the (112) twin–matrix interface in NiSi (structure type MnP) was studied in LAK + Landauer transport (remark: the same calculation in r2SCAN missed its lab check on pure metals' clean boundaries), where its RA equals 2.10 fΩ m², its mean electron reflectivity equals 55.2 % and its area-normalised Landauer conductance, G/A equals 0.2620 ×10¹⁵ S/m².

Within rev-vdW-DF2, H2 on the bare tungsten (110) surface (coverage 0.88 per nm², reacted: split into 2 × H (on W), 1 H-H bond opened) (remark: the same calculation in r2SCAN+rVV10 missed its lab check; other products may be lower) is found to have an energy of reactive adsorption from the gas phase, negative for exothermic adsorption of -1.40 eV.

Within r2SCAN+rVV10, a C atom (bonded to H and 2 C; one of 3 alike) of intact adsorbed MgCp2 on 0.25 ML O(hcp)/Ru(0001)-(2×2) (coverage 0.99 per nm²) (remark: partly dissociated, with a bond stretched by over 18%) is found to have a C-H bond distance of 1.08 angstrom, a minimum bond distance r_min(C–C) of 1.37 angstrom, a maximum C–C bond length of 1.44 angstrom and a height above the topmost non-hydrogen atom of the adsorbate-free surface of 2.7 angstrom.

Within r2SCAN+rVV10, the reaction SiH2* → SiH* + H* (decomposition of an adsorbed fragment; the group's H moves to a surface Ge atom that is two bonds from its site) bridging the two atoms of one dimer (Ge and Ge) on otherwise clean Ge(001)-2×1, strained by −3.0% in its plane (2.41 nm² cell) (remark: this method missed its lab check on barriers; the surface rearranged as it relaxed) is found to have an E_act of 1.40 eV and a reverse activation energy of 0.98 eV.

Within HSE06 on r2SCAN+rVV10 geometries, B-Y co-doped wurtzite AlN with 12.5% B and 12.5% Y on the cation sites (stress-free, one quasi-random Al36B6Y6N48 cell, lowest unconstrained path found for polarization reversal in 48 formula units) is found to have a computed Eg (at the transition state) of 3.89 eV.

[Ru(NH2OH)2(H2O)4]³⁺ in aqueous solution (octahedral, doublet, ligand bound by 1 O on N and 1 amine N, protonated at O on N and amine N; ligand, in any protonation state: hydroxylamine) was studied in B3LYP-D4/C-PCM with no outer waters, where its bond distance d(O–H) for the H with the most positive atomic charge equals 0.974 angstrom, its ZPE correction equals 505.0 kJ mol⁻¹ and its ruthenium coordination number (CN) equals 6.

An O atom (bonded to 1 In, 1 Ga and 2 Zn; 3.73 Å from the defect) at interstitial H (charge -1; as a hydroxyl; nearest metals Zn at 2.2 Å, Zn at 2.3 Å, Ga at 2.4 Å, In at 2.7 Å and In at 3.0 Å) in amorphous InGaZnO4 (a-InGaZnO4) was studied in r²SCAN (remark: not checked against measurements; a learned potential made the glass; it may ionize in a larger cell; metals trap two of the electrons, and in HSE06 such forms are almost never as stable as charge +1; includes a lasting rearrangement of the glass; without the cell's charged background, about 0.2 eV higher per unit of positive charge; with the core hole its sign may differ), where its ΔEB(O 1s, initial state) with respect to the pristine-film O average equals -0.21 eV and its change in the atom's initial-state O 1s binding energy on introducing the defect equals 0.00 eV.

Within DD-r2SCAN, B_i in monoclinic hafnium(IV) oxide in P21/c (net spin 1 μB at charge -2 and 0 μB at charge -3, in a metastable form at charge -3) (remark: one charge is never the lowest (negative U); the host also self-traps holes; such values missed their lab check) is found to have a FWHM at 0 K of the luminescence from hole capture by a centre of charge -3 of 0.49 eV.

the decomposition CHOH* → COH* + H* over Si-terminated IrSi(011), indexed with b < a < c was studied in optB88-vdW//rev-vdW-DF2 (remark: not checked against measurements), where its reaction energy for separately adsorbed reactants and products equals 0.26 eV.

Within transition-state theory on rev-vdW-DF2//r2SCAN+rVV10, the reaction MeSH → SMe* + H* (by S-H scission, on the surface's metal atoms; MeSH = methanethiol) on bare TiN(100) (1.16 nm² cell, gas at 10 Pa) (remark: this method missed its lab check on sticking probabilities; a structure isn't fully relaxed; assumes that the H is carried off) is found to have a log10 of the net rate per site in s⁻¹ at 150 °C, for this reaction in the absence of competing ones of 2.3, a log10 of the net rate per site in s⁻¹ at 250 °C, for this reaction in the absence of competing ones of 1.9, a log10 of the net rate per site in s⁻¹ at 350 °C, for this reaction in the absence of competing ones of 1.8 and a log10 of the net rate per site in s⁻¹ at 450 °C, for this reaction in the absence of competing ones of 1.6.

The reaction Si(nPr)(OMe)3 → Si(nPr)(OMe)2* + OMe* (Si(nPr)(OMe)3 = trimethoxy(propyl)silane) on Cu2O(100) with 5.6 bridging OH per nm² (a model of copper's native oxide) (1.43 nm² cell, gas at 10 Pa) was studied in transition-state theory on rev-vdW-DF2//r2SCAN+rVV10 (remark: this method missed its lab check on sticking probabilities; a lower path may exist; a product has no bond to the surface, and might desorb; the product can fall back, so it assumes a further step that takes 1 s; with estimated vibrations), where its log10 of the net rate per site in s⁻¹ at 150 °C, for this reaction in the absence of competing ones equals -8.4, its log10 of the net rate per site in s⁻¹ at 250 °C, for this reaction in the absence of competing ones equals -8.2, its log10 of the net rate per site in s⁻¹ at 350 °C, for this reaction in the absence of competing ones equals -9.6 and its log10 of the net rate per site in s⁻¹ at 450 °C, for this reaction in the absence of competing ones equals -10.7.

the gas-phase dissociative electron attachment e⁻ + SiMe(OH)2 → Si(OH)2 + CH3⁻ was studied in PBE0-D3(BJ)//ωB97X-D3(BJ) (remark: not checked against measurements), where its minimum energy thermochemically required for the reaction at 0 K equals 1.93 eV.

polar orthorhombic (Pca21) ZrO2 with Si on 6.25% of the cation sites (stress-free, one quasi-random Zr30Si2O64 cell) was studied in HSE (remark: not checked against measurements; the polar phase is strongly distorted), where its mean high-frequency relative permittivity equals 4.56.

Within PBEsol on rescaled r2SCAN geometries, the Ag-N pair (Ag on Cu's site and interstitial N) in Cu in Fm-3m (108-site supercell, 3.06 Å apart, sharing 3 host neighbours, N beside 6 Cu) (remark: not checked against measurements) is found to have an E_bind (> 0 attractive, < 0 repulsive) of 0.087 eV.

the elementary step AlH(CH3)2I(ads) + Cu(ads) → Al(CH3)2I(ads) + CuH(ads) on θ-CuAl2(001) with Al termination was studied in rev-vdW-DF2 (remark: this method missed its lab check; the surface itself rearranges; only an estimate, as no saddle converged), where its energy barrier measured from the isolated adsorbed reactants equals 0.78 eV.

Within r²SCAN, a Ga atom (neighbours O at 1.84, 1.85, 1.90 and 2.28 Å; nearest metal Ga at 2.96 Å; 2.5 Å from the defect) with the most spin in its sphere at an O vacancy (charge +1; the missing O was bonded to 2 Ga and 1 Zn; nearest metals Ga at 1.7 Å, Ga at 2.5 Å, Zn at 2.8 Å, Ga at 3.4 Å and Ga at 3.6 Å) in amorphous Ga-Zn mixed oxide with a molar Ga-to-Zn ratio of 5:1 (remark: not checked against measurements; a learned potential made the glass; it may ionize in a larger cell; this method's Ga and In couplings were 30 to 70% too small in two measured radicals; the isotropic part lacks core polarization; this form is never the stable one in HSE06) is found to have an isotropic hyperfine coupling a_iso of gallium-69 of 1623 MHz, a smallest-magnitude principal value of the ⁶⁹Ga hyperfine tensor of 1583 MHz, a principal ⁶⁹Ga hyperfine coupling constant of intermediate magnitude of 1585 MHz and a principal ⁶⁹Ga hyperfine coupling constant of largest magnitude of 1700 MHz.

Within r2SCAN+rVV10, the ligand transfer F* + HBr → Br* + HF, which hands Br to a top Zr atom (originally bonded to 5 F and 3 O) on F-terminated m-ZrO2(-111) (18.0 F nm⁻²) (1.33 nm² cell) (remark: the starting site has a lower form; the surface is metastable, as it has a lower form) is found to have a ΔZPE_ads (before reaction) of 0.04 eV.

Within r2SCAN+rVV10, HfCl4 adsorbed on β-Si3N4(0001) with 6.0 Cl and 6.0 NH per nm² (coverage 0.67 per nm², intact) is found to have a net Bader charge of the adsorbate of 0.01 e and a VL shift upon adsorption of -0.03 eV.

the perovskite compound CaGeO3 (stress-free, space group Pnma, pseudocubic axes a ≤ b ≤ c, single domain at 0 K and fixed strain) was studied in GGA-PBEsol (remark: not checked against measurements), where its effective dielectric constant along the a axis over a ±1 MV/cm field range equals 20.0, its Pa(1 MV/cm) − Pa(0) equals 1.68 μC cm⁻² and its volumetric energy density on charging to 1 MV cm⁻¹ along a equals 0.84 J/cm³.

gaseous Zr(NEtMe)2 (name: bis(ethylmethylamido)zirconium) was studied in ωB97M-V without VV10//ωB97X-D3(BJ) (remark: a ground state's spin is unsure; spin-contaminated), where its dipole moment equals 0.43 D.

A C atom (bonded to 2 H, N and C) of intact adsorbed BuNH2 on dried amorphous SiO2 surface with strained, exposed Si and a free OH density of 1.4 nm⁻² (coverage 0.69 per nm²) was studied in r2SCAN ΔSCF on r2SCAN+rVV10 geometries (remark: its lab check passed, but had no case like this; one small patch, and a learned potential made the glass; the surface is metastable, as it has a lower form), where its EB(C 1s) (adsorbate-free surface E_vac = 0, calibrated to one experimental line) equals 292.52 eV.

the reaction SiH2Cl2* → SiH2Cl* + Cl* on Co/Si-terminated CoSi(100) precovered with 8.5 Cl per nm² (1.17 nm² cell) was studied in harmonic transition-state theory on optB88-vdW//rev-vdW-DF2 (remark: the same calculation in rev-vdW-DF2 missed its lab check on clean surfaces' barriers; the surface itself rearranges; the layer rearranges into a higher form than its reference, and a lower one may exist), where its log₁₀(k_−1/s⁻¹), reverse step, per site with θ = 1 for each reacting adsorbate, T = 300 °C equals 0.0.

H2O adsorbed on a full inhibitor layer of (dimethylamino)trimethylsilane (bound by SiMe3(NMe2) → SiC5H14N* + ½ H2; 2.0 per nm²) on pristine Mo(110) (1.54 nm² cell, gas at 10 Pa) was studied in transition-state theory on rev-vdW-DF2//r2SCAN+rVV10 (remark: r2SCAN+rVV10 missed its lab check on layers' densities and losses; includes a rearrangement of the surface), where its common logarithm of the fraction of sites occupied by the intact molecule at equilibrium at 250 °C, disregarding reactions equals -8.9.

An O atom (bonded to 2 In and 1 Ga; 3.90 Å from the defect) at interstitial H (charge -1; as a hydroxyl; nearest metals In at 2.6 Å, In at 2.7 Å, In at 2.8 Å, In at 2.9 Å and In at 3.1 Å) in amorphous In-Ga mixed oxide with a molar In-to-Ga ratio of 3:1 was studied in LAK on r2SCAN geometries (remark: such values missed their lab check; a learned potential made the glass; it may ionize in a larger cell; metals trap two of the electrons, and in HSE06 such forms are almost never as stable as charge +1), where its ¹⁷O quadrupole coupling constant (C_Q) equals 5.02 MHz.

the aqueous conversion of [Ga(C6H5O7)(OH)(H2O)2]⁻ (octahedral, singlet, ligand bound by 1 alcohol O and 2 carboxyl O, protonated at carboxyl O) to [Ga(C6H6O7)(OH)2]⁻ (tetrahedral, singlet, ligand bound by 1 alcohol O and 1 carboxyl O, protonated at carboxyl O ×2) (balanced by liquid water; ligand, in any protonation state: citrate) was studied in ωB97M-V/SMD//B3LYP-D4 with no outer waters (remark: not checked against measurements), where its standard Gibbs free energy change at 25 °C equals 9.6 kJ mol⁻¹.

Within PBEsol + Boltzmann transport with a constant mean free path, LuIr2 in Fd-3m (r2SCAN structure) (remark: not checked against measurements) is found to have a transverse Lorentz-force magnetoresistance Δρ/ρ (mean over three axes, B × MFP = 100 T nm) of 4.8 %, a transverse Lorentz-force magnetoresistance Δρ/ρ (mean over three axes, B × MFP = 1000 T nm) of 90 %, a longitudinal orbital magnetoresistance Δρ/ρ at Bℓ = 100 T nm, averaged over three axes of 1.4 % and a longitudinal orbital magnetoresistance Δρ/ρ at Bℓ = 1000 T nm, averaged over three axes of 20 %.

Within HSE, Hf0.5Zr0.5O2:Cd (Pca2₁, 3.12% cation-site substitution, 1.56% of O sites vacant for charge balance) (stress-free, one quasi-random Zr16Hf15CdO63 cell, single domain, axis 1 the long one and 3 along the polarization as counted from fluorite) (remark: not checked against measurements) is found to have a second-order elastic constant C44 of 87 GPa, a second-order elastic constant C55 of 80 GPa and a second-order elastic constant C66 of 117 GPa.

SiMe3F adsorbed on bare Rh(111) (coverage 1.01 per nm², intact) was studied in r2SCAN+rVV10, where its substrate deformation energy E_def,sub equals 0.01 eV, its deformation energy of the adsorbate equals 0.02 eV, its E_int between the deformed adsorbate and surface equals -0.68 eV and its nonlocal dispersion component of E_ads equals -0.42 eV.

gaseous SiMe2Cl2 was studied in PBE0-D3(BJ), where its R(Si-C), central atom-ligand equals 1.849 angstrom, its R(Si-Cl), central atom-ligand equals 2.059 angstrom, its intrinsic atomic orbital (IAO) charge of the central Si atom equals 1.20 e and its central-atom Si charge from Bader charge analysis equals 2.88 e.

An ordered monolayer of the alkene C6H12 (Si-H* + R-CH=CH2 → Si-CH2CH2R*, R = butyl) on H/Si(111) (1 ML, on-top sites) was studied in optB88-vdW on rev-vdW-DF2 geometries (remark: not checked against measurements; a small difference, which magnifies errors), where its differential reaction energy per molecule from 3.13 to 3.91 molecules/nm² (negative = favorable) equals -1.9 eV and its differential reaction energy per molecule from 3.91 to 5.21 molecules/nm² (negative = favorable) equals -0.5 eV.

Within r²SCAN, an O atom (bonded to 2 In and 2 Zn; 2.25 Å from the defect) at an O vacancy holding two H (charge +2; as one H on metal and a hydroxyl; the missing O was bonded to 4 In; nearest metals In at 1.9 Å, In at 2.2 Å, In at 2.3 Å, In at 2.3 Å and Zn at 3.5 Å) in amorphous In-Zn mixed oxide with a molar In-to-Zn ratio of 1:1 (remark: such values missed their lab check; a learned potential made the glass) is found to have a ¹⁷O quadrupole coupling constant (C_Q) of 4.52 MHz and an asymmetry parameter of the nuclear quadrupole interaction of 0.37.

the Si(NHSiH3)2(OH)-NHSiH3 + HCl reaction in water (Si–N bond breaking, silicon nitride cluster model) (3 further explicit waters, etchant at 1 mol/L, its parts already together, an alternative to the lowest path found, direct path with no adduct) was studied in ωB97M-V/SMD//B3LYP-D4 (remark: this method missed its lab check; ωB97M-V's Si-N barriers are far below those from measured etch rates), where its Gibbs free energy barrier at 25 °C (largest rise from the reactants or any preceding minimum) equals 47.2 kJ mol⁻¹.